DFT results

cubic Ca1 Cs2 F6 Mn1 (Fm-3m), O_F center, 1 in 18 by GGA-PBEsol → net spin magnetization integrated over the cell 14 Bohr magnetons, largest on-site spin moment 4.353 Bohr magnetons